Simulation summary

1. OH-terminated amorphous SiO2 (4.1 OH nm⁻²), reaction Ru(chd)(CO)3 → Ru(chd)(CO)2* + CO (Ru(chd)(CO)3 = tricarbonyl(1,3-cyclohexadiene)ruthenium) at a full inhibitor layer of butylphosphonic acid (bound by BuPO3H2 + OH* → PC4H10O3* + H2O; 3.4 per nm²), less one molecule per cell,, A = 1.45 nm², P = 10 Pa: transition-state theory on ωB97M-V//r2SCAN+rVV10 (remark: not checked against measurements; from a constrained structure, not a true saddle; one patch of a glass that a learned potential made; the slab has a lower form; with estimated vibrations) lg(k/s⁻¹) for the reaction starting from the adsorbed state, 250 °C -4.2